First-principles data

When one Pt atom on free-standing pristine monolayer 1T-SnS2 is calculated with HSE06+rVV10 on r2SCAN+rVV10 geometries (remark: not checked against measurements), the penetration barrier through the sheet from the landing site is 2.23 eV.
When a (11-23) twin in MoP (WC prototype) is calculated with RPBE (remark: not checked against measurements), the γGB is 1.693 J/m².
We ran transition-state theory on r2SCAN+rVV10 on the reaction [C5H7O2]* + Ru(tmm)(CO)3 → [C5H7O2]Ru(tmm)(CO)2* + CO (Ru(tmm)(CO)3 = tricarbonyl(trimethylenemethane)ruthenium) at a full inhibitor layer of acetylacetone (enol) (bound by Hacac + OH* → C5H7O2* + H2O; 3.3 per nm²), less one molecule per cell, on amorphous HfO2 with 6.7 OH per nm² (1.19 nm² cell, gas at 10 Pa) (remark: not checked against measurements; an unconfirmed saddle; one patch of a glass that a learned potential made; with estimated vibrations) and found that its Arrhenius Ea of the reaction from the adsorbed state at 250 °C is 2.13 eV, its log10 of the prefactor of the reaction from the adsorbed state in s⁻¹ at 250 °C is 13.2, its decadic logarithm of the rate coefficient in s⁻¹ for reaction out of the adsorbed state at 250 °C is -7.4, its log10 of the rate constant of the reverse reaction in s⁻¹ at 250 °C is 4.9 and its log10 of the reaction probability per surface collision at 250 °C is -21.0.
We ran RPBE on r2SCAN+rVV10 geometries on single Pb atom on freestanding pristine monolayer 1H-WS2 (remark: not checked against measurements; assumes that the spin changes freely) and found that its penetration barrier through the sheet from the landing site is 8.69 eV.
We ran rev-vdW-DF2 on B absorbed interstitially just beneath the CoSi(100) surface with Co/Si termination (1.3 B atoms/nm², most stable site up to 2.15 Å deep) (remark: this method missed its lab check on pure metals; the clean slab may be magnetic; a host atom moved far off its site; metastable, as a structure with a displaced host atom lies lower) and found that its boron absorption energy (gas reference: BH3 minus 3/2 H2, negative for exothermic uptake) is 0.46 eV.
We ran scalar-relativistic r2SCAN on the isolated neutral Cu–Pb diatomic system (lowest electronic state found, spin-unrestricted) and found that its ⟨S²⟩ at 0.35 Å is 4.76, its ⟨S²⟩ at 0.4 Å is 3.78, its ⟨S²⟩ at 0.45 Å is 0.77, its ⟨S²⟩ at 0.5 Å is 0.76, its ⟨S²⟩ at 0.6 Å is 0.76 and its ⟨S²⟩ at 0.7 Å is 0.76.
We ran r²SCAN on an O atom (bonded to 1 In and 2 Zn; 3.62 Å from the defect) at an O vacancy (charge +2; the missing O was bonded to 2 In, 1 Ga and 1 Zn; nearest metals Ga at 2.2 Å, In at 2.3 Å, In at 2.6 Å, Zn at 3.7 Å and Zn at 3.7 Å) in InGaZnO4 (amorphous, low density, 5.53 g/cm³) (remark: not checked against measurements; a learned potential made the glass; includes a lasting rearrangement of the glass; without the cell's charged background, about 0.2 eV higher per unit of positive charge; with the core hole its sign may differ) and found that its initial-state oxygen 1s core-electron binding energy minus its mean value in the film without defects is -0.27 eV and its initial-state ΔBE(O 1s) vs. the same atom without the defect is -0.32 eV.
When an O atom (in C8H10O2Ru; bonded to C, and to Ti of the surface; O-C 1.20 Å, O-surface Ti 2.22 Å) of the adsorbed product of the step Ru(dmbd)(CO)3 → Ru(dmbd)(CO)2* + CO* (dmbd = 2,3-dimethylbutadiene) on bare TiN(100) (coverage 0.86 per nm²) is calculated with RPBE ΔSCF on r2SCAN+rVV10 geometries (remark: its lab check passed, but had no case like this; the product may have lower forms), the O 1s XPS peak position on a Fermi-referenced binding-energy scale calibrated with one measured line is 532.24 eV.
We ran r²SCAN on an O atom (bonded to 3 In; to 4 In without the defect; 2.96 Å from the defect) at interstitial H (charge -1; as H on metal; nearest metals In at 1.7 Å, In at 2.1 Å, Zn at 2.5 Å, In at 3.2 Å and In at 3.4 Å) in amorphous In-Ga-Zn oxide (In:Ga:Zn = 2:1:1) (remark: not checked against measurements; a learned potential made the glass; usually not the lowest form at this charge; includes a lasting rearrangement of the glass; without the cell's charged background, about 0.2 eV higher per unit of positive charge; with the core hole its sign may differ) and found that its initial-state oxygen 1s core-electron binding energy minus its mean value in the film without defects is 0.16 eV and its initial-state ΔBE(O 1s) vs. the same atom without the defect is -0.28 eV.
When the breakup of free PtBr(CO)2⁺ into the CO⁺ fragment ion and its neutral partner PtBr(CO) is calculated with ωB97M-V//ωB97X-D3(BJ) (remark: not checked against measurements), the ΔE_diss(0 K) is 6.70 eV.
When an N atom (in C12H30HfN3; bonded to 2 C and Hf; one of 3 alike) of the adsorbed product of the step O-H* + Hf(NEt2)4 → O-Hf(NEt2)3* + HNEt2 on hydroxylated α-Al2O3 (0001) facet with bridge-bonded OH at a surface concentration of 15.3/nm² (coverage 0.73 per nm²) is calculated with PBEsol ΔSCF on r2SCAN+rVV10 geometries (remark: its lab check passed, but had no case like this; the product may have lower forms), the N 1s core-electron binding energy (CEBE) from the adsorbate-free substrate's vacuum level on a scale anchored to one measured line is 401.28 eV.
We ran r2SCAN+rVV10//rev-vdW-DF2 on SiIN(C(CH3)(NCH3))(CH3)_ad → Me-amd_ad + SiI_ad at the Si-terminated (011) surface of MnP-structured RhSi (b < a < c) (Me-amd: N,N'-dimethylacetamidinate) (remark: the same calculation in rev-vdW-DF2 missed its lab check) and found that its activation energy from the adsorbed reactant is 0.76 eV.